Simulation summary

| crystal | space group | system | theory | remark | result |
|---|---|---|---|---|---|
| Cu2Nb | #71 | - | HSE06 hybrid DFT | - | volume 13.9 Å³/atom |
| Pb4S2SeTe | #160 | R3m order with 10% unlike pairs | vdW-DF2 | doubtful: it includes the strain energy of another functional's geometry | energy relative to the R-3m order with 40% unlike pairs 0.205 meV/atom |
| Cu5Ge | #155 | - | r2SCAN meta-GGA | - | lattice constant a 4.455 Å; lattice constant c 12.57 Å; density 8.998 g/cm³; mean distance to the nearest neighbour 2.565 Å; shortest distance from Cu to its first shell of neighbours 2.563 Å; longest distance from Cu to its first shell of neighbours 2.577 Å |
| GeHf2C2Sn | I-4m2 | - | r2SCAN meta-GGA | doubtful: it includes the strain energy of another functional's geometry | formation energy 0.27 eV/atom |
| Ni6CrSb | #123 | +1.6% uniaxial strain along [110], other dimensions held | GGA-PBEsol | - | density of states within about 0.2 eV of the Fermi level 1.038 states/eV per atom; spin polarisation near the Fermi level 52.56 %; largest spin moment on one atom 2.001 μB; energy relative to the unstrained cell 2.990 meV/atom; uniaxial stress, positive in tension 4.977 GPa |
| C2H6Se2 | #19 | - | rVV10 | doubtful | electron effective mass 0.97 m_e |
| IrHfSr2O6 | #12 | - | BEEF-vdW | - | magnetic moment 0.10 μB/atom |
| Mo5AlTiTa | #107 | - | HSE06 hybrid DFT | - | formation energy -0.03 eV/atom |
| Ga6Zn6Fe | #12 | - | PBEsol+SOC | - | density of states within about 0.4 eV of the Fermi level 0.449 states/eV per atom; largest spin moment on one atom 0.911 μB; largest orbital moment on one atom, in size 0.053 μB |
| In2NaCl3 | #71 | - | r2SCAN meta-GGA | - | calculated band gap 1.71 eV |
| VPtS4 | P-3m1 | - | rev-vdW-DF2 | - | calculated band gap 0.00 eV |
| Al2PAs | Pmn21 | +1.2% uniaxial strain along [010] | evGW0@r²SCAN | - | calculated band gap 2.42 eV |
| tetragonal tungsten bronze Nb5Li2K3O15 | #127 | +3% biaxial strain in the (110) plane | HSE06 hybrid DFT | - | electron effective mass 0.53 m_e |
| AlInAsSb | #26 | on the lattice of InAlPSb | HSE06 hybrid DFT | - | calculated band gap 1.09 eV |
| Cu3BeS4 | #215 | - | N12 | - | Poisson's ratio (Hill average) 0.343; longitudinal speed of sound in a polycrystal 5.769 km/s; transverse speed of sound in a polycrystal 2.819 km/s; elastic Debye temperature 373.1 K |
| GaPtW4S8 | #216 | - | GGA-PBEsol | - | volume 17.9 Å³/atom |
| CdAg2GeS2Se2 | #42 | - | MGGAC | - | electron effective mass 0.17 m_e |
| antiperovskite InTi3N | - | -1.2% biaxial strain in the (111) plane | mBEEF | - | energy relative to the unstrained cell 0.943 meV/atom; mean in-plane stress, positive in tension -0.806 GPa |
| AlRh3Gd2 | #166 | at 7.5 GPa | GGA-PBEsol | - | magnetic moment 2.34 μB/atom |
| Nb2CaSrO6 | #31 | +2.25% uniaxial strain along [010] | PET-OMat-S (machine-learned potential) | - | volume 13.2 Å³/atom |
| FeNi4Zn2Sn | P4/mmm | on the lattice of FeIr4Zn2Sn | GGA-PBEsol | - | mean distance to the nearest neighbour 2.604 Å; mean distance from the Ni site to its 14 nearest neighbours 2.818 Å |
| Ga5Al3Se5S3 | P3m1 | - | SevenNet-l3i5+D3(BJ) (machine-learned potential) | - | lowest optical phonon at the zone centre (negative if imaginary) 10.08 cm⁻¹ |
| CuZn3S4 | #215 | - | GGA-PBEsol | - | volume 18.6 Å³/atom |
| Al3Co2 | #164 | - | GGA-PBEsol | - | density of states within about 0.2 eV of the Fermi level 0.786 states/eV per atom |